Computed values

[DFT (LDA)] As2 H2 O6 Zr1 (P-3m1, #164) (remark: without LO-TO splitting): highest-frequency Γ mode without LO–TO splitting = 2250 1/cm
[DFT (PBEsol)] ordered Mg0.5Cd0.5SiAs2 (I-4, #82), uniaxial strain ε = +1.2% along [110] (remark: without LO-TO splitting): highest-frequency Γ mode without LO–TO splitting = 386 1/cm
[DFT (PBEsol)] Cs2 F3 K1 (I4/mmm, #139) (remark: without LO-TO splitting): highest-frequency Γ mode without LO–TO splitting = 280 1/cm
[PET-OMat-S (machine-learned potential)] La2RuPd (P4/mmm) (remark: without LO-TO splitting): highest-frequency Γ mode without LO–TO splitting = 146 1/cm